Simulation summary

When MgCo2IrC (P4/mmm) is calculated with DFT (r2SCAN), the mean Bader basin volume (Mg) is 5.2 Å³, the mean Bader basin volume (Co) is 12.8 Å³, the mean Bader basin volume (Ir) is 20.6 Å³ and the mean Bader basin volume (C) is 7.9 Å³.
We ran r²SCAN+rVV10 on Ra2Sr2Sb2O (I4/mmm) and found that its mean Bader basin volume (Ra) is 35.3 Å³, its mean Bader basin volume (Sr) is 19.4 Å³, its mean Bader basin volume (Sb) is 55.9 Å³ and its mean Bader basin volume (O) is 18.0 Å³.
When RhAg2SrF8 (P2/m, monoclinic) is calculated with DFT (r2SCAN), the mean Bader basin volume (Ag) is 17.8 Å³, the mean Bader basin volume (Sr) is 16.9 Å³, the mean Bader basin volume (Rh) is 11.4 Å³ and the mean Bader basin volume (F) is 13.2 Å³.
When Ru5NbSc2Si2 (P4/mbm, tetragonal) is calculated with DFT (r2SCAN), the mean Bader basin volume (Sc) is 10.5 Å³, the mean Bader basin volume (Nb) is 13.2 Å³, the mean Bader basin volume (Ru) is 19.6 Å³ and the mean Bader basin volume (Si) is 10.2 Å³.
We ran DFT (r2SCAN) on AlRh2Sc8 (Imm2, orthorhombic) and found that its mean Bader basin volume (Sc) is 13.9 Å³, its mean Bader basin volume (Rh) is 40.2 Å³ and its mean Bader basin volume (Al) is 38.6 Å³.
We ran DFT (r2SCAN) on Ce2LaGe (P2_1/m, monoclinic) and found that its mean Bader basin volume (La) is 26.4 Å³, its mean Bader basin volume (Ce) is 25.5 Å³ and its mean Bader basin volume (Ge) is 32.2 Å³.
We ran DFT (r2SCAN) on Bi4Pd5Mg4 (R3m, rhombohedral) and found that its mean Bader basin volume (Mg) is 6.7 Å³, its mean Bader basin volume (Pd) is 25.3 Å³ and its mean Bader basin volume (Bi) is 30.7 Å³.
When RaK2Br6 (P-1, triclinic) is calculated with r²SCAN+rVV10, the mean Bader basin volume (K) is 21.6 Å³, the mean Bader basin volume (Ra) is 32.6 Å³ and the mean Bader basin volume (Br) is 39.3 Å³.
When AgTa2F11 (Ibam) is calculated with DFT (r2SCAN), the mean Bader basin volume (Ag) is 18.6 Å³, the mean Bader basin volume (Ta) is 8.8 Å³ and the mean Bader basin volume (F) is 14.5 Å³.
We ran r²SCAN+rVV10 on NH4CdCl3 (Pnma) and found that its mean Bader basin volume (N) is 14.7 Å³, its mean Bader basin volume (H) is 2.8 Å³, its mean Bader basin volume (Cd) is 16.1 Å³ and its mean Bader basin volume (Cl) is 29.6 Å³.
When GaPd2U (Pnma, orthorhombic) is calculated with DFT (r2SCAN), the mean Bader basin volume (U) is 21.4 Å³, the mean Bader basin volume (Pd) is 19.8 Å³ and the mean Bader basin volume (Ga) is 14.2 Å³.
When Zn2Cu3Sr (Cmcm, orthorhombic) is calculated with DFT (r2SCAN), the mean Bader basin volume (Sr) is 19.7 Å³, the mean Bader basin volume (Cu) is 17.5 Å³ and the mean Bader basin volume (Zn) is 15.9 Å³.
We ran DFT (r2SCAN) on SnIn2Pd8 (Immm, orthorhombic) and found that its mean Bader basin volume (Pd) is 17.4 Å³, its mean Bader basin volume (In) is 16.0 Å³ and its mean Bader basin volume (Sn) is 15.4 Å³.
When Ni5Ge2 (C2/c, monoclinic) is calculated with DFT (r2SCAN), the mean Bader basin volume (Ni) is 10.9 Å³ and the mean Bader basin volume (Ge) is 12.6 Å³.
We ran r²SCAN+rVV10 on CsH2I3 (P-1) and found that its mean Bader basin volume (Cs) is 41.2 Å³, its mean Bader basin volume (H) is 6.2 Å³ and its mean Bader basin volume (I) is 51.2 Å³.
We ran r²SCAN+rVV10 on C14H18N12NiO8 (P-1, triclinic) and found that its mean Bader basin volume (Ni) is 8.8 Å³, its mean Bader basin volume (C) is 8.2 Å³, its mean Bader basin volume (O) is 17.2 Å³, its mean Bader basin volume (N) is 13.2 Å³ and its mean Bader basin volume (H) is 3.9 Å³.